Formula, Symmetry, Case, Method, Remark, Result
"bare cubic TaN(100), distorted", -, "surface Ta atom (bonded to 5 N, and to Cl of the adsorbate; 0.6 Å below the adsorbate-free surface's top heavy atom) beside intact adsorbed AlMe2Cl, coverage 0.65 per nm²", r2SCAN on r2SCAN+rVV10 geometries, "the thin slab distorts; the surface is metastable, as it has a lower form", "Bader atomic charge q(Ta) in the electronic ground state 1.74 e; final-state Bader charge of Ta, including the core-hole charge 1.23 e"
additional Ta atom in organosilicate glass (SiCOH) with a 25% fraction of CH2 bridging groups, -, "total charge 0, sample mean over the set of cells", r2SCAN, the glass is a bond-switching model, Bader charge of Ta in the initial state of the migration 1.92 e; total magnetization at the starting point of the migration path 1 Bohr magnetons; Ta nearest-neighbor distance before migration 1.81 Å; elastic strain energy of the glass network at the start of migration 10.31 eV
(0001) surface of β-Si3N4 with OH and NH coverages of 6.0 and 6.0 nm⁻², -, "Ta atom (bonded to 5 Cl, and to O of the surface) of intact adsorbed TaCl5, adsorption density 0.67 nm⁻²", r2SCAN on r2SCAN+rVV10 geometries, "the surface is metastable, as it has a lower form; a bond of the surface opens; less sure, as electrons probably drifted into a level that the hole pulls down", "final-state Bader charge of Ta, including the core-hole charge 2.35 e; extra electrons in the adsorbate's Bader volumes with the core hole relative to the ground state (overestimate of charge transfer) 0.30"
Ru, #194, "(0001) cleavage with Ta replacing Ru atoms at the fracture plane, Ta coverage 15.79 atoms nm⁻² or 1 per primitive 1×1 cell of the plane, no net cell charge, cut through a 2.13 Å interlayer gap, Ta embedded in the bulk before separation", r2SCAN, may be of another magnetic state, partial charge on tantalum from Bader analysis 0.59 e; minimum Ta-Ta distance 2.704 Å; out-of-plane expansion at the sheet 0.42 Å
RhSi, #62, "vacancy-assisted Ta migration, substitutional on the Rh site, paired with a Rh vacancy, b < a < c setting", r2SCAN, -, net Bader charge of the Ta atom in the transition state 1.22 e; transition-state tantalum magnetic moment 0 Bohr magnetons; transition-state relaxation volume 6.2 Å3; shortest Ta–Si separation in the transition-state geometry 2.52 Å; shortest Ta–Rh separation in the transition-state geometry 2.66 Å
sandwich of non-crystalline HfO2 between TaN(001) slabs (oxygen content raised by 4.8 atoms per nm²), -, Ta atom (bonded to 5 N at 1.90 to 2.42 Å; 1.9 Å from the defect's centre; in the electrode's outer plane) at an O vacancy (2.0 Å into the amorphous HfO2 from the electrode's outer plane) in a stack, r2SCAN, "one small model of the interface; the stack has a lower, rebuilt form; includes a wider rearrangement of the stack; atoms move off their sites", net atomic charge of Ta from Bader analysis of the ground state 1.94 e
ordered Hf0.5Zr0.5O2, #7, "O interstitial next to Ta on the Hf site (O(i)–Ta(Hf)), polar orthorhombic phase, Hf and Zr in alternate (001) planes, charge +1, on the O site with 2 Zr at 2.04 to 2.16 Å and 1 Hf at 2.13 Å, atom: Ta with 7 O at 1.94 to 2.18 Å, part of the defect", r2SCAN, -, ground-state q_Bader(Ta) 2.93 e